Computed values

r²SCAN+rVV10 predicts that a freestanding (111)-oriented monoclinic HfO2 (P21/c) thin film with a thickness of 4 cation layers (nothing adsorbed on either face) (remark: not checked against measurements) has a mean bond length of O bound to 2 cations (at the surface) of 1.99 Å, a mean Bader charge of O bound to 2 cations (at the surface) of -1.26 e, a mean bond length of O bound to 3 cations (at the surface) of 2.14 Å, a mean Bader charge of O bound to 3 cations (at the surface) of -1.33 e, a mean bond length of O bound to 4 cations (at the surface) of 2.20 Å and a mean Bader charge of O bound to 4 cations (at the surface) of -1.34 e.
r²SCAN+rVV10 gives a free-standing (111) film of 5 cation layers cut from polar orthorhombic (Pca21) Hf0.5Zr0.5O2 (polar axis c, Hf and Zr in alternate planes, with 2 H2O taken up on each face per 45 Å² cell) (remark: not checked against measurements) an effective coordination number in cation layer 1 (counted from the polarization's positive face) of 6.4, an effective coordination number in cation layer 2 (counted from the polarization's positive face) of 6.7, an effective coordination number in cation layer 3 (counted from the polarization's positive face) of 6.6, an effective coordination number in cation layer 4 (counted from the polarization's positive face) of 6.6 and an effective coordination number in cation layer 5 (counted from the polarization's positive face) of 6.3.
r2SCAN meta-GGA predicts that an In atom (bonded to 5 O and 1 H; to 6 O without the defect; 2.06 Å from the defect) at an O vacancy holding one H (charge +1; as H on metal; the missing O was bonded to 2 In and 1 Zn; nearest metals Zn at 1.8 Å, In at 2.1 Å, In at 2.1 Å, Ga at 3.3 Å and Zn at 3.5 Å) in amorphous InGaZnO4 generated with a cooling rate of 3 K/ps (remark: such values missed their lab check, which had only other elements; a learned potential made the glass; the sign means little, as η is near 1) has a quadrupole coupling C_Q of ¹¹⁵In of 71 MHz and a field-gradient asymmetry η of 0.90.
LAK on r²SCAN geometries predicts that an In atom (bonded to 6 O; 3.23 Å from the defect) at interstitial H (charge -1; as H on metal; nearest metals In at 1.8 Å, In at 2.1 Å, Zn at 2.3 Å, In at 3.2 Å and In at 3.3 Å) in a-In–Ga–Zn–O with cation ratio In:Ga:Zn = 5:1:3 (remark: such values missed their lab check, which had only other elements; a learned potential made the glass; usually not the lowest form at this charge; includes a lasting rearrangement of the glass) has a quadrupole coupling C_Q of ¹¹⁵In of 107 MHz.
r²SCAN+rVV10 gives the reaction N-H* + HfCp2Cl2 → N-Hf(C5H5)2Cl* + HCl (HfCp2Cl2 = dichlorobis(cyclopentadienyl)hafnium) on AlN(0001), with NH2 on three in four of the top Al atoms and NH3 on the rest (1.00 nm² cell) (remark: not checked against measurements; crowded by its periodic images; the polar slab has an unscreened field) a reaction energy (from the separated reactants to the separated products) of 1.49 eV.
rev-vdW-DF2 predicts that dissociation of adsorbed N2H4 into 2 adsorbed NH2 on Mo(110) at a Cl precoverage of 8.9 nm⁻² (A = 1.12 nm²) (remark: the layer rearranges into a higher form than its reference, and a lower one may exist) has a N-N distance in the transition state (breaking bond) of 1.87 Å, a magnitude of the transition state's imaginary frequency (rigid slab) of 486 cm-1, a net Bader charge on the adsorbate in the transition state of -0.21 e and a zero-point correction to the forward barrier of -0.13 eV.
r²SCAN on r²SCAN+rVV10 geometries gives a Br atom (bonded to 3 Ru of the surface) of reacted Br2 (split into 2 × Br (on Ru)) on Ru(0001) with 1 ML of H in fcc sites (adsorbate coverage of 0.99 per nm²) (remark: other products may be lower) a Bader charge of Br (ground state) of -0.25 e, a Bader charge of Br (with the core hole, counting its charge) of 0.09 e and an adsorbate's gain of Bader electrons with the core hole (which overstates the charge transfer) of 0.70.
PBEsol ΔSCF on HSE06 geometries gives a Zn atom (bonded to 3 O at 1.93 to 2.00 Å; 0.2 Å into the amorphous InGaZn4O7 from the interface) in a stack of amorphous Al2O3 on amorphous InGaZn4O7 (remark: atoms' shifts narrowly missed their lab check; one small model of the interface) a core-level Zn 2p binding-energy shift (relative to the mean line inside the amorphous InGaZn4O7) of 1.14 eV, an initial-state part of the Zn 2p shift (relative to the mean line inside the amorphous InGaZn4O7) of 0.87 eV and a final-state (screening) part of the Zn 2p shift (relative to the mean line inside the amorphous InGaZn4O7) of 0.27 eV.
ωB97M-V/C-PCM//B3LYP-D4 predicts that the breaking of the silicon-silicon bond in SiH(SiH3)(OH)-SiH3 (a molecular model of silicon) by HF under aqueous conditions (with 3 extra explicit water molecules and 1 M etchant, via an associative route) (remark: this method missed its lab check) has a Gibbs energy barrier at 25 °C (largest rise from the reactants or any minimum reached first) of 96.1 kJ/mol and a log10 of the Eyring rate per bond in s⁻¹ (25 °C, 1 mol/L of etchant) of -4.1.
r2SCAN meta-GGA gives an In atom (bonded to 6 O; 3.61 Å from the defect) at interstitial H (charge +1; as a hydroxyl; nearest metals Ga at 2.3 Å, Zn at 2.4 Å, Ga at 2.8 Å, In at 3.1 Å and Zn at 3.2 Å) in a-In–Ga–Zn–O with cation ratio In:Ga:Zn = 4:2:3 (remark: such values missed their lab check, which had only other elements; a learned potential made the glass) a quadrupole coupling C_Q of ¹¹⁵In of 124 MHz and a field-gradient asymmetry η of 0.28.
optB86b-vdW on r²SCAN geometries gives zinc diffusion via vacancies in cubic hafnium nitride (Fm-3m, #225) (occupying the Hf lattice site, associated with a missing Hf atom) (remark: the same calculation in r2SCAN missed its lab check) an activation energy of diffusion at a fixed vacancy concentration of 3.73 eV.
PBEsol on HSE06 geometries gives the H_i-N_O complex in monoclinic zirconia (charge -1, spin 1/2, on the O site with 3 Zr at a mean 2.09 Å, about C1 symmetry, nucleus: N with 1 H at 1.03 Å and 3 Zr at 2.11 to 2.20 Å, part of the defect, 2.17 Å from the atom with the most spin) (remark: this charge is never the stable one) an isotropic ¹⁴N hyperfine coupling a of -0.42 MHz, an axial ¹⁴N hyperfine coupling b (A∥ = a + 2b) of -0.07 MHz, a quadrupole coupling eQVzz/h of ¹⁴N of 2.41 MHz and a net spin on the atom (in its Voronoi cell) of 0.004 electrons.
LDA on rescaled PBEsol geometries gives the crystal surface cut parallel to the (4 3 -1) plane of cubic tungsten (Im-3m, #229) (unreconstructed (110) vicinal) (remark: not checked against measurements) a work function of 4.82 eV.
optB88-vdW//rev-vdW-DF2 gives the reaction SiF* → F* + Si* on Rh(111) (remark: not checked against measurements) a reaction energy (each species adsorbed separately) of 1.76 eV.
transition-state theory on r²SCAN+rVV10 gives the reaction [C4H9O3P]H* + HfCl4 → [C4H9O3P]HfCl3* + HCl at a full inhibitor layer of butylphosphonic acid (bound by BuPO3H2 + OH* → PC4H10O3* + H2O; 4.7 per nm²) on a-Ta2O5 (4.7 OH/nm²) (A = 1.27 nm², P = 10 Pa) (remark: not checked against measurements; one patch of a glass that a learned potential made; the slab has a lower form; with estimated vibrations) a log10 of the net rate per site in s⁻¹, ignoring competing reactions (150 °C) of -5.1, a log10 of the net rate per site in s⁻¹, ignoring competing reactions (250 °C) of -4.3 and a log10 of the net rate per site in s⁻¹, ignoring competing reactions (350 °C) of -3.8.
ωB97M-V//ωB97X-D3(BJ) gives gaseous S(O)H2 (name: dihydridooxosulfur) a change in the cation's energy on relaxing from the neutral's geometry of -0.15 eV.
r²SCAN+rVV10 predicts that MoO2Cl2 adsorbed on Si0.5Ge0.5(100) terminated by OH at every dimer Si and H at every dimer Ge, on alternating sides of the row (0.82 intact molecules per nm²) (remark: not checked against measurements; one random arrangement of the alloy; at best metastable, as a reacted form is lower in r2SCAN+rVV10) has an adsorption energy (negative if bound) of -0.93 eV.
r²SCAN ΔSCF gives a Zn atom (neighbours O at 1.88, 1.90, 2.05 and 2.07 Å; nearest metal Zn at 2.76 Å) in a-In–Ga–Zn–O with cation ratio In:Ga:Zn = 3:1:1 (melt-quench model no. 2, without defects) (remark: not checked against measurements; a learned potential made the glass) a core-level Zn 2p binding-energy shift (relative to its element's mean in the defect-free film) of -0.12 eV.
r²SCAN-D4//ωB97X-D3(BJ) predicts that gaseous FeOCl2 (name: dichlorooxoiron) (remark: not checked against measurements) has a vertical ionization energy of 10.35 eV, an adiabatic ionization energy (the cation is rearranged) of 10.49 eV, a vertical electron affinity of 3.23 eV, an adiabatic electron affinity of 3.54 eV and an anion vertical detachment energy of 4.10 eV.
ωB97M(2) with measured sublimation enthalpies and rev-vdW-DF2's formation energy of the solid gives the reaction Ni(tmeda)Cl2(g) + 5 SiH2I2(g) → NiSi2(s) + tmeda(g) + 1/2 SiCl4(g) + 5/2 SiI4(g) + 5 H2(g) (tmeda: tetramethylethylenediamine) (remark: the same calculation in ωB97M-V missed its lab check) a reaction enthalpy at 298 K of -1.49 eV.
optB88-vdW//r²SCAN+rVV10 gives the reaction O-[C6H12BO2]* + MoCl5 → O-MoCl4* + [C6H12BO2]Cl at a full inhibitor layer of pinacolborane (bound by HBpin + H* → BC6H12O2* + H2; 2.8 per nm²), less one molecule per cell, on a-SiO2 (4.1 OH/nm²) (supercell area of 1.45 nm²) (remark: not checked against measurements; one patch of a glass that a learned potential made; the slab has a lower form) a transition-state energy (relative to the separated reactants) of 0.90 eV, an activation barrier (from the adsorbed state) of 1.88 eV, a reaction energy (from the separated reactants to the adsorbed products) of 0.04 eV and a reaction energy (from the separated reactants to the separated products) of 1.14 eV.
rev-vdW-DF2 gives CH3NH2_ad → CH2NH2_ad + H_ad on the (010) facet of ScSi terminated by both Sc and Si (axis lengths c < a < b) (remark: this method missed its lab check; the program warned about an electronic state) an activation barrier from the adsorbed reactant of 1.18 eV.
rev-vdW-DF2 gives the elementary step CH3CH2C(O)CHCCC* + * → CH3CHC(O)CHCCC* + H* on Ir(211) (remark: not checked against measurements) a reaction energy (each species adsorbed separately) of -0.46 eV.
r²SCAN+rVV10 predicts that the band of the Si-Br stretch of Br bonded to Si (mixed with the motion of the slab's own bonds; 8 modes per cell) on Si(100)-(2×1), with one Br on each dimer atom (1.2 nm² cell) (remark: less sure, as it couples to atoms that were held) has a harmonic wavenumber of the band's lowest mode of 437 cm-1, a harmonic wavenumber of the band's highest mode of 490 cm-1, a harmonic wavenumber (as seen by a field normal to the surface) of 490 cm-1 and a harmonic wavenumber (as seen by a field parallel to the surface) of 462 cm-1.
optB88-vdW//r²SCAN+rVV10 predicts that the reaction [C5H7O2]* + Ru(C6H6)(chd) → [C5H7O2]Ru(C6H6)* + chd (Ru(C6H6)(chd) = (benzene)(1,3-cyclohexadiene)ruthenium) at a full inhibitor layer of acetylacetone (enol) (bound by Hacac → C5H7O2* + ½ H2; 3.4 per nm²), less one molecule per cell, on bare TiN(100) slab (supercell area of 1.78 nm²) (remark: not checked against measurements; a spectator ligand has slipped on or left its metal; the separated products may be too high) has a reaction energy (from the separated reactants to the separated products) of 1.98 eV.
ωB97X-D3(BJ) gives gaseous ZnEt2(OH2)⁺ (doublet, cation of: aquadiethylzinc) a zero-point energy of 4.124 eV.
DD-PBE0 predicts that O_i in a-Ga-Zn-O (Ga:Zn = 2:1) (peroxide dumbbell when relaxed at charge 0, O–Ga 1.90 Å and O–Zn 2.15/2.31 Å at one end, O–Zn 2.01/2.04 Å at the other, ε_F at CBM, vs. ½O2) (remark: a learned potential made the glass; not checked against measurements, and a related check on crystals missed; one site in one model) has a formation energy (charge 0) of 0.99 eV and a formation energy (charge -2) of -3.26 eV.
RPBE gives a single Al adatom at an A-type step on Al(111) with Mn in every other edge site (remark: the same calculation in r2SCAN+rVV10 missed its lab check on barriers; the adatom is partly embedded, or the surface buckles under it; the added element's arrangement is assumed) a hopping barrier along the step's foot of 0.312 eV.
HSE06-D3//r²SCAN+rVV10 predicts that HBr on an a-Si3N4 slab with 4.3 NH2 and 4.3 NH per nm² (0.86 intact molecules per nm²) (remark: not checked against measurements; one small patch, and a learned potential made the glass; the surface is metastable, as it has a lower form; at best metastable, as a reacted form is lower in r2SCAN+rVV10) has an adsorption energy (negative if bound) of -0.40 eV.
LAK with a full core hole on r²SCAN geometries predicts that the O atom (of those within 4 Å) whose 1s level changes most at an O vacancy (charge 0) in a-In–Ga–Zn–O with cation ratio In:Ga:Zn = 2:1:1 (remark: such values missed their lab check; a learned potential made the glass; some sites may ionize in a larger cell; some sites include a lasting rearrangement of the glass) has a shift of the centroid of the O K-edge absorption (relative to the same atom without the defect, mean over 16 sites) of -0.01 eV, a shift of the centroid of the O K-edge absorption (relative to the same atom without the defect, lowest of 16 sites) of -0.50 eV, a shift of the centroid of the O K-edge absorption (relative to the same atom without the defect, highest of 16 sites) of 0.43 eV, a scatter (1σ) of the shift of the centroid of the O K-edge absorption (over 16 sites) of 0.23 eV, a shift of the centroid of the O K-edge absorption (relative to the same atom without the defect, mean over the 3 sites where it's bonded to 2 In and 1 Ga) of 0.21 eV and a shift of the centroid of the O K-edge absorption (relative to the same atom without the defect, mean over the 4 sites where it's bonded to 2 In and 1 Zn) of -0.05 eV.
ωB97M-V/SMD//B3LYP-D4 predicts that the H3PO4-assisted Si(NH2)F2-N(SiH3)2 + H2O reaction (aqueous Si–N cleavage, silicon nitride cluster model) (3 additional explicit water molecules, 1 M etchant, associative pathway, not the lowest path found) (remark: this method missed its lab check; ωB97M-V's Si-N barriers are far below those from measured etch rates) has a Gibbs energy barrier at 25 °C (largest rise from the reactants or any minimum reached first) of 64.9 kJ/mol.
PBE0-D3(BJ)//ωB97X-D3(BJ) predicts that the gas-phase reaction Si(CH3)3(OCH3) + cyclo[NHSiH2NHSiH2] → Si(CH3)3(NHSiH2NHSiH2OCH3) (second reactant: a molecular model of a silazane ring of two Si; surface modeled: silicon nitride) (remark: not checked against measurements; a structure keeps a stray imaginary mode) has an activation enthalpy at 298 K (from separated reactants, singlet path) of 40.3 kJ/mol.